Computed values

PET-OMAD-S+D3(BJ) (machine-learned potential) run on monoclinic GeN2Zn(010) surface (space group P21/c, no. 14), d_slab = 15.9 Å finished: surface energy = 1.74 J/m2
PET-OMat-S (machine-learned potential) run on CoPdSi2 (space group P21), (001) surface, 9.2 Å film finished: surface energy = 1.10 J/m2
PBE run on dhcp Al(0001) surface, d_slab = 11.6 Å (remark: doubtful: it includes the strain energy of another functional's geometry) finished: surface energy = 0.81 J/m2; vs lab value: Al (phase not stated): mean surface energy = 1.08 J/m² (at melting point)
PET-OMAD-S (machine-learned potential) run on monoclinic Al3InN4(010) surface (space group Cm, no. 8), d_slab = 6.4 Å finished: surface energy = 1.88 J/m2
SevenNet-0 (machine-learned potential) run on Ni2ZnGa (space group P4/mmm), (110) surface, 6.1 Å film finished: surface energy = 1.18 J/m2
PW91 run on WC-type NNb(11-20) surface, d_slab = 4.4 Å (remark: doubtful: it includes the strain energy of another functional's geometry) finished: surface energy = 2.89 J/m2
LDA run on monoclinic GeNi2Si(100) surface (space group P21, no. 4), d_slab = 18.2 Å finished: surface energy = 0.80 J/m2
PBEsol run on 1T'-TaTe2 (space group C2/m), (010) surface, 5.4 Å film finished: surface energy = 0.67 J/m2
LDA run on rhombohedral O3Y2(0001) surface (space group R-3c, no. 167), d_slab = 5.1 Å (remark: doubtful: it includes the strain energy of another functional's geometry) finished: surface energy = 1.58 J/m2; vs lab value: O3Y2 (cubic, Ia-3): mean surface energy = 1.66 J/m² (surface enthalpy)
SevenNet-l3i5 (machine-learned potential) run on MoRu (space group P-6m2), (11-20) surface, 9.7 Å film finished: surface energy = 2.64 J/m2
PBEsol run on monoclinic InN2Sc(010) surface (space group C2/m, no. 12), d_slab = 8.1 Å finished: surface energy = 2.29 J/m2
BLYP run on TiNbO4 (space group I-4m2), (100) surface, 7.8 Å film (remark: doubtful: it includes the strain energy of another functional's geometry) finished: surface energy = 0.52 J/m2
PBE run on rhombohedral As3Ga5P2(11-20) surface (space group R3m, no. 160), d_slab = 7.9 Å (remark: doubtful: it includes the strain energy of another functional's geometry) finished: surface energy = 0.60 J/m2
PET-OMat-S (machine-learned potential) run on beta-NaFeO2-type MgN2Si(010) surface, d_slab = 16.2 Å finished: surface energy = 1.96 J/m2
PBEsol run on rocksalt PbS(110) surface, d_slab = 10.4 Å finished: surface energy = 0.55 J/m2
PBE run on monoclinic GeSi3TiZr(100) surface (space group C2, no. 5), d_slab = 8.7 Å (remark: doubtful: it includes the strain energy of another functional's geometry) finished: surface energy = 1.53 J/m2
PBE run on alpha-Fe(110) surface, d_slab = 9.9 Å (remark: doubtful: it includes the strain energy of another functional's geometry) finished: surface energy = 2.52 J/m2; vs lab value: Fe (Im-3m): mean surface energy = 2 J/m²
r2SCAN run on trigonal HgMgTe3Zn(11-20) surface (space group P3m1, no. 156), d_slab = 9.0 Å finished: surface energy = 0.25 J/m2
PET-OMAD-S (machine-learned potential) run on α-ThSi2-type LaSi2 (space group I41/amd), (100) surface, 4.3 Å film finished: surface energy = 0.88 J/m2
PBEsol run on nickeline (AsNi) (space group P63/mmc, no. 194), (11-20)-oriented surface, d_slab = 5.4 Å finished: surface energy = 1.27 J/m2
revPBE+D3(BJ) run on fluorite-type H2Lu(110) surface, d_slab = 7.1 Å (remark: doubtful: it includes the strain energy of another functional's geometry) finished: surface energy = 1.73 J/m2
PET-OMat-S (machine-learned potential) run on Zr3CN2 (space group I4/mmm), (001) surface, 20.9 Å film finished: surface energy = 0.97 J/m2
PET-MAD-S 1.6 (machine-learned potential) run on NbWSi4 (space group C2/m), (100) surface, 4.0 Å film finished: surface energy = 1.93 J/m2
PBEsol run on orthorhombic O5Ta2(010) surface (space group Cmmm, no. 65), d_slab = 19.7 Å (remark: doubtful: it includes the strain energy of another functional's geometry) finished: surface energy = 0.79 J/m2